Calculations on Li1 Na1 S2 (P63/mmc) ((0001)-plane biaxial strain: +2.25%) with HSE06 (remark: doubtful: it includes the strain energy of another functional's geometry) yield a ΔE vs. the undeformed cell of 5.782 meV per atom. Calculations on NaBi (P4/mmm) (at 1 GPa) with PBEsol yield a unit cell dimension a of 3.374 angstrom, a c-axis length of 4.740 angstrom, a calculated density of 7.139 g/cc, an average nearest-neighbor distance of 3.363 angstrom, a shortest bond length from Na to its first coordination sphere of 3.363 angstrom and a longest Na–neighbour distance in the first coordination sphere of 3.374 angstrom. Experimentally, NaBi (P4/mmm) at ambient pressure has a density of 6.65 g/cm³ (X-ray). Experimentally, NaBi (tetragonally distorted CsCl (AuCu type), P4/mmm) at ambient pressure has a = 3.46 Å (CsCl-like cell, one formula unit). With PBEsol, we obtain for O6 Pb1 Ru2 Sr1 (Pmn21) a density of electronic states g(E) within roughly 0.4 eV on either side of the Fermi level of 0.589 states/eV per atom, a spin polarization P close to the Fermi level of -22.46 % and a maximum atom-resolved spin moment of 1.159 μB. Calculations on SrPbO2 (P4/mmm) with PBE yield a directional harmonic mean hole mass ⟨1/mh*⟩⁻¹ of 0.120 mₑ, a G_Hill of 48.65 GPa, an E_Hill of 123.1 GPa, a c11 of 150.4 GPa and a c12 of 61.45 GPa.